[HSE06] KMgCl3 (space group Pm-3m): E_form = -2.04 eV per atom
[LDA] MgZn7Te8 (space group I-42m) (remark: doubtful: it includes the strain energy of another functional's geometry): E_form = -0.30 eV per atom
[r²SCAN+D3(BJ)] C28H10F8Te4 (space group P21/c): E_form = -0.19 eV per atom
[PET-OMat-S (machine-learned potential)] Na2CaBr4 (space group I4/mmm): E_form = -1.77 eV per atom
[r2SCAN] Ni2GaS4 (space group Fd-3m): E_form = -0.50 eV per atom
[HSE06] TiPt2Al (space group Fm-3m): E_form = -1.08 eV per atom
[PBEsol] Mn4AgAl5 (space group P4/mmm): E_form = -0.22 eV per atom
[PBEsol] NaCaSb (space group F-43m): E_form = -0.76 eV per atom